| crystal | space group | method | result |
|---|---|---|---|
| KTaAs2 | P-4m2, No. 115 | hybrid DFT (HSE06) | calculated direct band gap 1.16 eV |
| xenotime-type gadolinium orthoarsenate | - | DFT (r2SCAN) | orientationally averaged coefficient of linear thermal expansion αL at 300 K from fully quasiharmonic r²SCAN calculations 3.6 ×10⁻⁶ K⁻¹; r²SCAN fraction of the positive part of CTE(300 K) compensated by modes with γi < 0 23 % |